Simulation summary

GeSi5 [P3m1], (11-20) surface, 7.8 Å thick hydrogen-passivated film by WC -> IP 4.7 eV
ScInGa2O6 [R3], neutral Ga on the In site (GaIn), 40-site supercell by PBEsol -> average displacement of first-nearest-neighbor atoms away from the defect site -0.112 angstrom, largest displacement magnitude among host-lattice atoms 0.153 angstrom
PbSiGe2 [R3m], (11-20) surface, 6.3 Å film by PBE -> near-Fermi-level density of states (DOS, window half-width ≈ 0.2 eV) 0.279 states/eV per atom
Te [C2] by AM05 -> calculated bandgap energy 0.0 eV; vs lab value: Te (hexagonal): band gap 0.32 eV (300 K, direct)
ZrTa2Nb3N6 [Cm], neutral vacancy on the N sublattice (VN) (next to 5 Nb and 1 Zr), pure-element reservoirs, 36-atom supercell by PBEsol -> formation enthalpy 2.9 eV
osbornite (TiN), (110) surface, 9.0 Å slab by PBEsol -> workfunction 3.1 eV; vs lab value: TiN (Fm-3m): work function 4.6 eV
PtS2, neutral S-on-Pt antisite in a sheet, 36-atom cell by revPBE -> calculated widest gap in the density of states around EF 0.902 eV, calculated gap between the highest occupied and lowest unoccupied levels 0.902 eV
PdSe2 [Pa-3], (001) surface, 9.3 Å film by PBE -> E_surf 0.2 J m-2
ScAlO3 [R3c], (11-20) surface, 7.7 Å film by PBE -> ⟨dNN⟩ 1.895 angstrom, separation of the film's two opposite outermost atomic planes 6.703 angstrom, shortest interatomic distance d_min 1.816 angstrom
ordered Ga0.75Al0.25As [Cm], (010) surface, 8.2 Å slab by PBE -> IP 5.1 eV
2H-SnS2 by LDA -> calculated bandgap energy 1.0 eV; vs lab value: band gap 2.2 eV (CdI2 type, berndtite)
MoSi2-type Au2Al, (001) surface, 17.4 Å slab by PET-OMAD-S (machine-learned potential) -> E_surf 1.4 J m-2
PtPdNi2 [Pmmm], (110) surface, 8.7 Å slab by r²SCAN (remark: doubtful: it includes the strain energy of another functional's geometry) -> E_surf 1.7 J m-2
TiSeTe [P-6m2], substitutional Sb on the Te site (SbTe), on 1 of 8 sublattice sites by optB88-vdW -> near-Fermi-level density of states (DOS, window half-width ≈ 0.4 eV) 0.714 states/eV per atom
10H-PbI2 [P3m1] by r2SCAN+D3(BJ) -> unit cell dimension a 4.582 angstrom, lattice parameter c 35.44 angstrom, mass per unit volume 5.939 g/cc, ⟨dNN⟩ 3.242 angstrom, average interlayer spacing 7.089 angstrom; vs lab value: PbI2 (C6 type, P-3m1): density 6.06 g/cm³
ordered Si0.75Ge0.25 [P-4m2], neutral interstitial Cu (Cu_{i}), 32-site supercell by r²SCAN -> largest displacement magnitude among host-lattice atoms 0.048 angstrom
demicheleite-(I) (BiSI) [Pnma], (010) surface, 8.3 Å slab by PET-MAD-S 1.6 (machine-learned potential) -> E_surf 0.3 J m-2
zinc-blende InSb [F-43m], (110) surface, 11.7 Å slab by WC -> calculated bandgap energy 0.5 eV; vs lab value: bulk InSb (sphalerite, F-43m): band gap 0.18 eV (at Γ)
ordered W0.5Mo0.5Si2 [Cmmm], (010) surface, 15.6 Å slab by PBEsol -> calculated bandgap energy 0.0 eV
Ga2AlP3 [P3m1], (11-20) surface, 5.8 Å film by PBE -> E_vac − E_CBM 5.0 eV
Mo2S3Se [P-3m1], neutral Mo vacancy (next to 6 S), 36-atom cell by LDA (remark: doubtful: the moment doesn't fit the electron count, so bands are partly filled on this k-mesh) -> net spin magnetization integrated over the cell 1.339 μ_B, highest spin magnetic moment among all atomic sites 0.216 μ_B
CoRuGeSi [P4mm], (110) surface, 4.4 Å film by MACE-MPA-0 (machine-learned potential) -> E_surf 1.2 J m-2
MgLa6In [Cm], (010) surface, 3.8 Å slab by PBE -> near-Fermi-level density of states (DOS, window half-width ≈ 0.2 eV) 1.728 states/eV per atom
W3S5Se, neutral vacancy on the W sublattice (VW) (next to 5 S and 1 Se) in a sheet, pure-element reservoirs, 27-atom supercell by PBE (remark: doubtful: it includes the strain energy of another functional's geometry) -> formation enthalpy 6.3 eV
ordered InTe0.25Se0.25S0.5 [P3m1] by PBE+D3(BJ) -> unit cell dimension a 4.037 angstrom, lattice parameter c 16.53 angstrom
InAlO3 [R32], neutral Al on the In site (AlIn), 40-site supercell by PBE -> calculated widest gap in the density of states around EF 2.294 eV, calculated gap between the highest occupied and lowest unoccupied levels 2.294 eV
HfZrSi2 [Pmc21] by WC -> near-Fermi-level density of states (DOS, window half-width ≈ 0.4 eV) 0.291 states/eV per atom
Hf2Si3C5 [P3m1], neutral Si on the C site (SiC) (site 4 of 5), 30-site supercell by HSE06@PBE -> calculated widest gap in the density of states around EF 1.554 eV, calculated gap between the highest occupied and lowest unoccupied levels 1.554 eV
ThRh2 [P6_3/mmc], (10-10) surface, 16.2 Å slab by PBEsol -> workfunction 3.4 eV
ordered W0.5Mo0.5Te2, 2D form by rSCAN (remark: doubtful: it includes the strain energy of another functional's geometry) -> E_form -0.2 eV/atom
CoNiSi4 [R-3m], (11-20) surface, 7.5 Å slab by vdW-DF-C09 -> near-Fermi-level density of states (DOS, window half-width ≈ 0.2 eV) 0.380 states/eV per atom
La3Sn [Pm-3m], (111) surface, 8.7 Å slab by PBE -> E_surf 0.8 J m-2